rhombohedral B2NP in R3m, no. 160 by LAK -> hole mass (harmonic mean over directions) 0.283 m_e
hexagonal Ti5Ge3 in P63/mcm, no. 193, V_Ge⁰ defect, 32-atom cell by PBEsol -> density of states within about 0.4 eV of the Fermi level 0.863 states/eV per atom
rock salt rubidium chloride (0 0 1), 19.6 Å film by LAK -> calculated band gap 5.41 eV; vs experimental value: bulk RbCl (rock salt, Fm-3m): band gap = 8.5 eV (mostly low-temperature values)
trigonal NiZnSn2 in P-3m1, no. 164, under -2% of biaxial strain in the (0001) plane by r2SCAN -> density of states within about 0.4 eV of the Fermi level 0.363 states/eV per atom
monoclinic Hf2TiS6 in C2/m, no. 12 by PBE+D3(BJ) -> calculated smallest direct gap 0.447 eV
tetragonal MgSn3O4 in I4mm, no. 107 by vdW-DF-C09 -> calculated smallest direct gap 1.794 eV
tetragonal CdZn2S3 (1 0 0) in I-4m2, no. 119, 5.9 Å film by HSE06@PBE -> electron affinity 3.63 eV
rhombohedral InAlO3 in R32, no. 155 by RPBE (remark: doubtful) -> hole mass (harmonic mean over directions) 1.845 m_e